Computed values

PBEsol gives Cl$_{F}$ in BaBiFMg [No. 129] (on 1 of 8 sublattice sites) a substitution energy of 2.41 eV.
HSE06 predicts that ClCrS [No. 59] (remark: doubtful: the step to a band edge, which was taken from another method's bands, may not hold here) has a computed band gap of 1.73 eV.
MVS gives AlNiSc [No. 157] a density of states within about 0.4 eV of the Fermi level of 0.671 states/eV per atom.
LDA gives neutral V$_{Si}$ in La$_{4}$Si$_{3}$ [No. 220] (La-rich case, periodic cell with 28 atoms) (remark: doubtful: it includes the strain energy of another functional's geometry) a defect formation energy of 0.58 eV.
optB88-vdW gives the (010) surface of W3Ag [Immm] (8.8 Å film) (remark: doubtful: it includes the strain energy of another functional's geometry) a surface energy of 2.51 J/m².
M05-2X gives F$_{6}$Li$_{2}$Ti [No. 162] a computed widest gap near the Fermi level of 11.00 eV and a computed gap between filled and empty levels of 11.00 eV.
N12 predicts that a (100)-oriented MoTa$_{2}$ surface [No. 12] (4.0 Å thick layer) (remark: doubtful: it includes the strain energy of another functional's geometry) has a surface energy of 3.23 J/m².
HSE06 gives a sheet of MnS2 [R-3m] (2 layers) (remark: doubtful) an electron affinity of 5.49 eV.
r²SCAN gives Hg4Zn2Se3Te3 [Pm] a lattice constant a of 7.613 Å, a lattice constant b of 4.379 Å and a lattice constant c of 10.80 Å.
HSE06 gives Pb$_{6}$S$_{5}$Se [No. 189] a computed band gap of 0.31 eV.
HSE06 gives a (101)-oriented Au$_{3}$BiMg$_{2}$ surface [No. 123] (12.7 Å thick layer) (remark: doubtful: it includes the strain energy of another functional's geometry) a surface energy of 0.87 J/m².
PBEsol+DMFT predicts that W$_{Ni}$ in L10 NiPt (on 1 of 16 sublattice sites) has a largest lasting moment of a d shell in the paramagnet of 0.392 μB and a largest instantaneous moment of a d shell of 1.067 μB.